Computed values

Within RPBE//rev-vdW-DF2, Si(CH₃)₃(OH)(a) → Si(CH₃)₃(a) + OH(a) on the molybdenum (110) surface (remark: not checked against measurements) is found to have an energy of reaction with all species adsorbed separately of -0.17 eV. The reaction PhPO3H2 → C6H6O3P* + H* (by C-H scission; PhPO3H2 = phenylphosphonic acid) on clean Ru(0001) surface (1.01 nm² cell) was studied in r2SCAN+rVV10 (remark: not checked against measurements), where its reaction energy with the products still adsorbed, referenced to the separated reactants equals -3.66 eV.